DFT results

We ran r2SCAN on a neutral P vacancy (next to 4 Al) in InAl2N2P (space group Cm) (36-atom cell) and found that its average outward movement of the atoms coordinating the defect site is -0.053 angstrom and its largest displacement of a host atom is 0.324 angstrom.

When a neutral missing tellurium atom (v_Te) (6-fold site) in niobium telluride (NbTe5) (space group Cmcm, No. 63) (simulation box of 36 atoms) is calculated with r2SCAN+D3(BJ), the average outward movement of the atoms coordinating the defect site is -0.186 angstrom and the largest displacement of a host atom is 0.486 angstrom.

We ran r2SCAN on a neutral phosphorus-on-arsenic antisite (P_As) (next to 4 In) in In7GaP4As4 (space group Pmm2, No. 25) (simulation box of 32 atoms) and found that its average outward movement of the atoms coordinating the defect site is -0.060 angstrom and its largest displacement of a host atom is 0.061 angstrom.

When a neutral As vacancy (6-fold site) in CaPd6As4 (space group P-6m2) (33-atom cell) is calculated with r2SCAN, the average outward movement of the atoms coordinating the defect site is 0.040 angstrom and the largest displacement of a host atom is 0.160 angstrom.

We ran r2SCAN+rVV10 on a neutral W-on-Te antisite in W2Se3Te (space group P-6m2) (48-atom cell) and found that its average outward movement of the atoms coordinating the defect site is -0.158 angstrom and its largest displacement of a host atom is 0.158 angstrom.

We ran r2SCAN on a neutral Bi vacancy in BiGaO3 (space group P-1) (30-atom cell) and found that its average outward movement of the atoms coordinating the defect site is 0.147 angstrom and its largest displacement of a host atom is 0.255 angstrom.

We ran r2SCAN on a neutral missing carbon atom (v_C) (next to 1 Cr, 1 Ta and 4 Zr) in chromium zirconium tantalum carbide (CrZr2TaC4) (space group Cmmm, No. 65) (simulation box of 32 atoms) and found that its average outward movement of the atoms coordinating the defect site is 0.075 angstrom and its largest displacement of a host atom is 0.165 angstrom.

We ran PBEsol on a neutral missing silicon atom (v_Si) in La2Ag2SiSn (space group P3m1, No. 156) (simulation box of 24 atoms) and found that its average outward movement of the atoms coordinating the defect site is 0.069 angstrom and its largest displacement of a host atom is 0.910 angstrom.

We ran r2SCAN on a neutral Sn vacancy in CaCuSn (space group Pnma) (24-atom cell) and found that its average outward movement of the atoms coordinating the defect site is 0.042 angstrom and its largest displacement of a host atom is 0.283 angstrom.

We ran PBEsol on a neutral missing sulfur atom (v_S) in Ac2SH4 (space group R-3m, No. 166) (simulation box of 49 atoms) and found that its average outward movement of the atoms coordinating the defect site is -0.034 angstrom and its largest displacement of a host atom is 0.092 angstrom.

When a neutral Au vacancy (12-fold site) in CaAu10Cu2 (space group P-1) (26-atom cell) is calculated with r2SCAN, the average outward movement of the atoms coordinating the defect site is -0.061 angstrom and the largest displacement of a host atom is 0.284 angstrom.

When a neutral missing gallium atom (Va_Ga) in Nb-V-Ga compound NbV2Ga2 (space group P4/mbm, No. 127) (simulation box of 30 atoms) is calculated with r2SCAN, the average outward movement of the atoms coordinating the defect site is -0.046 angstrom and the largest displacement of a host atom is 0.128 angstrom.

When a neutral missing calcium atom (v_Ca) in calcium cobalt nickel silicide (CaCoNiSi2) (space group I-4m2, No. 119) (simulation box of 25 atoms) is calculated with r2SCAN, the average outward movement of the atoms coordinating the defect site is -0.013 angstrom and the largest displacement of a host atom is 0.050 angstrom.

We ran r2SCAN on a neutral missing yttrium atom (v_Y) in Y-Zn-Ga compound YZn6Ga2 (space group P4/mmm, No. 123) (simulation box of 36 atoms) and found that its average outward movement of the atoms coordinating the defect site is -0.019 angstrom and its largest displacement of a host atom is 0.035 angstrom.

We ran r2SCAN on a neutral tellurium-on-zirconium antisite (Te_Zr) in Zr2N2Te (space group P-3m1, No. 164) (simulation box of 30 atoms) and found that its average outward movement of the atoms coordinating the defect site is 0.018 angstrom and its largest displacement of a host atom is 0.060 angstrom.

We ran r2SCAN on a neutral titanium-on-zirconium antisite (Ti_Zr) in zirconium titanium niobium nitride (ZrTiNb2N4) (space group P3m1, No. 156) (simulation box of 32 atoms) and found that its average outward movement of the atoms coordinating the defect site is -0.050 angstrom and its largest displacement of a host atom is 0.050 angstrom.